Simulation summary

formula  case  functional  remark  result
reaction Ru(cymene)* + O* → Ru(cyclo[C(CH(CH2)(CH3))CHCHC(CH3)CHCH])* + OH* on Ru(10-15)  cymene: p-cymene  harmonic transition-state theory on optB88-vdW//rev-vdW-DF2  the same calculation in rev-vdW-DF2 missed its lab check on barriers  log10 of the site-normalized forward rate constant in s⁻¹ at unit coverages, 200 °C -2.9; log10 of the site-normalized forward rate constant in s⁻¹ at unit coverages, 300 °C -0.1; log10 of the site-normalized forward rate constant in s⁻¹ at unit coverages, 400 °C 1.8; 300 °C reverse rate constant per site at unit coverages, log10(k/s⁻¹) -0.4
Mo(C2H5)Cl3(a) → MoCl3(a) + C2H5(a) on the molybdenum (110) surface  -  harmonic transition-state theory on rev-vdW-DF2  this method missed its lab check on barriers; a bond is so stretched that an adsorbate may be little more than its pieces; only an estimate, as no saddle converged  200 °C forward rate constant, log10(k/s⁻¹) 10.7; 300 °C forward rate constant, log10(k/s⁻¹) 11.1; 400 °C forward rate constant, log10(k/s⁻¹) 11.5